Calculated properties

| Compound | Symmetry | Theory | Atomic volume [Å3/atom] |
|---|---|---|---|
| Au$_2$Bi$_2$O$_2$SeS | Imma | SevenNet-l3i5 (machine-learned potential) | 19 |
| Ga$_5$NP$_4$ | Imm2 | GFN1-xTB (tight binding) | 20 |